Calculated properties

With r²SCAN, we obtain for the 8 O atoms (those within 4 Å of the defect) at an O vacancy holding one H (charge +1; as H on metal; the missing O was bonded to 2 Ga and 1 Zn; nearest metals Ga at 1.7 Å, Ga at 1.9 Å, Zn at 2.3 Å, Ga at 3.6 Å and In at 3.8 Å) in low-density non-crystalline InGaZnO$_{4}$ (mass density 4.75 g/cm³) (remark: not checked against measurements; a learned potential made the glass; without the cell's charged background, about 0.2 eV higher per unit of positive charge) a mean initial-state ΔE$_{B}$(O 1s) relative to the same atoms with no defect of 0.30 eV.